Simulation summary

1. amorphous InGaZnO4 (cooled at 270 K/ps), O atom (bonded to 2 In and 2 Ga at 1.82 to 2.62 Å), defect-free, quenched sample 2: HSE06 on r2SCAN geometries (remark: such values missed their lab check; a learned potential made the glass) ¹⁷O quadrupole coupling constant (C_Q) 4.61 MHz